{"formula": "orthorhombic Ag2CdSiSeS3(0 1 0) surface", "sg": "Pmn21", "case": "slab: large", "xc": "the study of adsorption in HSE06+D4 (starting from r²SCAN's structures)", "adsorption energy of hydrogen from HSE06 with the D4 dispersion correction [eV]": 1.55}
{"formula": "HgTi3N2", "sg": "P63/mmc", "case": "(10-10) surface", "xc": "the study of adsorption in HSE06+D4 (starting from r²SCAN's structures)", "adsorption energy of hydrogen from HSE06 with the D4 dispersion correction [eV]": -1.15, "adsorption energy E_ads of OH calculated using HSE06 with the D4 dispersion correction [eV]": -2.34, "E_ads(H) − E_ads(OH) (HSE06+D4) [eV]": 1.19}